Zr6PdBi2 (P-62m) by the Boltzmann equation for a metal (r2SCAN, scaled by Ziman's formula, with PBEsol's spin-orbit correction) => ρph(77 K) from Ziman's formula (r2SCAN, with any SOC correction) 9.47 micro-ohm cm
cubic WRu4Ga3 (Im-3m), spin-orbit: if heavy by the Boltzmann equation for a metal (r2SCAN, scaled by Ziman's formula, with PBEsol's spin-orbit correction) => ρph(77 K) from Ziman's formula (r2SCAN, with any SOC correction) 2.81 micro-ohm cm
Y4SnN3 (P63/mmc) by the Boltzmann equation for a metal (r2SCAN, scaled by Ziman's formula, with PBEsol's spin-orbit correction) => ρph(77 K) from Ziman's formula (r2SCAN, with any SOC correction) 5.18 micro-ohm cm
hexagonal YPtIn (P-62m) by the Boltzmann equation for a metal (r2SCAN, scaled by Ziman's formula, with PBEsol's spin-orbit correction) => ρph(77 K) from Ziman's formula (r2SCAN, with any SOC correction) 9.71 micro-ohm cm
orthorhombic Th5AsS4 (Immm) by the Boltzmann equation for a metal (r2SCAN, scaled by Ziman's formula, with PBEsol's spin-orbit correction) => ρph(77 K) from Ziman's formula (r2SCAN, with any SOC correction) 3.65 micro-ohm cm
monoclinic La2Pd6Sb (C2/m) by the Boltzmann equation for a metal (r2SCAN, scaled by Ziman's formula, with PBEsol's spin-orbit correction) => ρph(77 K) from Ziman's formula (r2SCAN, with any SOC correction) 17.84 micro-ohm cm
Pd4Au5 (I4/mmm) by the Boltzmann equation for a metal (r2SCAN, scaled by Ziman's formula, with PBEsol's spin-orbit correction) => ρph(77 K) from Ziman's formula (r2SCAN, with any SOC correction) 0.51 micro-ohm cm
tetragonal VW7 (P4/mmm) by the Boltzmann equation for a metal (r2SCAN, scaled by Ziman's formula, with PBEsol's spin-orbit correction) => ρph(77 K) from Ziman's formula (r2SCAN, with any SOC correction) 0.73 micro-ohm cm
Ta2NbB2 (P4/mbm) by the Boltzmann equation for a metal (r2SCAN, scaled by Ziman's formula, with PBEsol's spin-orbit correction) => ρph(77 K) from Ziman's formula (r2SCAN, with any SOC correction) 0.89 micro-ohm cm
orthorhombic Zr3CBi (Cmcm) by the Boltzmann equation for a metal (r2SCAN, scaled by Ziman's formula, with PBEsol's spin-orbit correction) => ρph(77 K) from Ziman's formula (r2SCAN, with any SOC correction) 7.89 micro-ohm cm
hexagonal PtPb (P63/mmc), spin-orbit: if heavy by the Boltzmann equation for a metal (r2SCAN, scaled by Ziman's formula, with PBEsol's spin-orbit correction) => ρph(77 K) from Ziman's formula (r2SCAN, with any SOC correction) 4.68 micro-ohm cm
monoclinic Hf2Zr2C3 (C2/m) by the Boltzmann equation for a metal (r2SCAN, scaled by Ziman's formula, with PBEsol's spin-orbit correction) => ρph(77 K) from Ziman's formula (r2SCAN, with any SOC correction) 2.10 micro-ohm cm